Calculated properties

[r2SCAN] interstitial oxygen in the asymmetric Σ75 52.2° grain boundary (3 -4 0)/(2 -11 10) of body-centred cubic molybdenum, MLFF-screened site, rank 27 out of 142 counting from the most stable, areal solute concentration 0.67 atoms/nm² (remark: not checked against measurements; the solute changed the boundary's structure): impurity segregation energy from the most stable site in the molybdenum bulk (negative if the impurity is bound) = -2.54 eV